DFT results

Li3AgCl4 (Pm-3m) by MACE-MPA-0+D3(BJ) (machine-learned potential) -> mixing enthalpy with respect to Fm-3m LiCl and Fm-3m AgCl 38.78 meV/atom